DFT results

Q: What does r²SCAN give for Mg5In (Cmmm)?
A: The free-carrier plasma frequency is 7.34 eV, the rms band velocity at the Fermi level is 11.1 ×10⁵ m/s, the bulk resistivity × electron mean free path is 10.5 ×10⁻¹⁶ Ω m², the lowest plasma frequency ω_p is 7.22 eV, the largest intraband plasma frequency is 7.42 eV and the ρλ product along the best axis is 10.3 ×10⁻¹⁶ Ω m².

Task: estimate the r²SCAN result for HfN2Sc (#194).
Answer: free-carrier plasma frequency 4.85 eV, rms band velocity at the Fermi level 6.24 ×10⁵ m/s, bulk resistivity × electron mean free path 13.4 ×10⁻¹⁶ Ω m², lowest plasma frequency ω_p 4.19 eV, largest intraband plasma frequency 5.97 eV and ρλ product along the best axis 9.22 ×10⁻¹⁶ Ω m²

Q: What does r²SCAN give for LaFeRuP2 (I-4m2)?
A: The free-carrier plasma frequency is 3.27 eV, the rms band velocity at the Fermi level is 3.05 ×10⁵ m/s, the bulk resistivity × electron mean free path is 15.7 ×10⁻¹⁶ Ω m², the lowest plasma frequency ω_p is 3.08 eV, the largest intraband plasma frequency is 3.61 eV and the ρλ product along the best axis is 12.1 ×10⁻¹⁶ Ω m².

Task: estimate the r²SCAN+rVV10 result for CrSe2Sn (#11).
Answer: free-carrier plasma frequency 3.87 eV, rms band velocity at the Fermi level 6.41 ×10⁵ m/s, bulk resistivity × electron mean free path 25.1 ×10⁻¹⁶ Ω m², lowest plasma frequency ω_p 1.16 eV, largest intraband plasma frequency 5.03 eV and ρλ product along the best axis 14.9 ×10⁻¹⁶ Ω m²

Task: estimate the r²SCAN result for ZrTiAl (Cmcm).
Answer: free-carrier plasma frequency 2.13 eV, rms band velocity at the Fermi level 2.21 ×10⁵ m/s, bulk resistivity × electron mean free path 25.9 ×10⁻¹⁶ Ω m², lowest plasma frequency ω_p 1.64 eV, largest intraband plasma frequency 2.40 eV and ρλ product along the best axis 21.0 ×10⁻¹⁶ Ω m²

Q: What does r²SCAN give for ordered CaMg0.5Zn3.5 (#115)?
A: The free-carrier plasma frequency is 6.61 eV, the rms band velocity at the Fermi level is 8.45 ×10⁵ m/s, the bulk resistivity × electron mean free path is 9.90 ×10⁻¹⁶ Ω m², the lowest plasma frequency ω_p is 6.13 eV, the largest intraband plasma frequency is 6.84 eV and the ρλ product along the best axis is 8.97 ×10⁻¹⁶ Ω m².

Task: estimate the r²SCAN result for CoZn4Zr (#51).
Answer: free-carrier plasma frequency 2.45 eV, rms band velocity at the Fermi level 2.93 ×10⁵ m/s, bulk resistivity × electron mean free path 26.3 ×10⁻¹⁶ Ω m², lowest plasma frequency ω_p 2.10 eV, largest intraband plasma frequency 2.74 eV and ρλ product along the best axis 21.0 ×10⁻¹⁶ Ω m²

Task: estimate the r²SCAN result for CrMgS4Ti (#74).
Answer: free-carrier plasma frequency 0.67 eV, rms band velocity at the Fermi level 1.43 ×10⁵ m/s, bulk resistivity × electron mean free path 172 ×10⁻¹⁶ Ω m², lowest plasma frequency ω_p 0.45 eV, largest intraband plasma frequency 0.92 eV and ρλ product along the best axis 102 ×10⁻¹⁶ Ω m²

Q: What does r²SCAN give for InPd2Zn (#225)?
A: The free-carrier plasma frequency is 8.13 eV, the rms band velocity at the Fermi level is 10.8 ×10⁵ m/s and the bulk resistivity × electron mean free path is 8.12 ×10⁻¹⁶ Ω m².

Task: estimate the r²SCAN result for C2CuNb4S (#187).
Answer: free-carrier plasma frequency 3.25 eV, rms band velocity at the Fermi level 4.73 ×10⁵ m/s, bulk resistivity × electron mean free path 22.8 ×10⁻¹⁶ Ω m², lowest plasma frequency ω_p 3.00 eV, largest intraband plasma frequency 3.36 eV and ρλ product along the best axis 21.0 ×10⁻¹⁶ Ω m²

Q: What does r²SCAN give for ScZrTi2P2 (I4mm)?
A: The free-carrier plasma frequency is 2.63 eV, the rms band velocity at the Fermi level is 2.81 ×10⁵ m/s, the bulk resistivity × electron mean free path is 21.3 ×10⁻¹⁶ Ω m², the lowest plasma frequency ω_p is 1.99 eV, the largest intraband plasma frequency is 2.89 eV and the ρλ product along the best axis is 18.1 ×10⁻¹⁶ Ω m².

Task: estimate the r²SCAN result for BrCo2Gd2 (#187).
Answer: free-carrier plasma frequency 2.45 eV, rms band velocity at the Fermi level 2.05 ×10⁵ m/s, bulk resistivity × electron mean free path 21.3 ×10⁻¹⁶ Ω m², lowest plasma frequency ω_p 1.28 eV, largest intraband plasma frequency 2.86 eV and ρλ product along the best axis 16.6 ×10⁻¹⁶ Ω m²